Calculated properties

At the PET-OMat-S (machine-learned potential) level, TaZrTe2S2 (space group P2/m) (remark: doubtful: it includes the strain energy of another functional's geometry) shows a mixing energy relative to TaZrS₄ and TaZrTe₄ in the P2/m structure of 16.73 meV/atom.